At the SevenNet-l3i5 (machine-learned potential) level, InAsS3Se (space group #1) shows a lowest zone-center optical phonon frequency (negative if imaginary) of 53.87 cm^-1.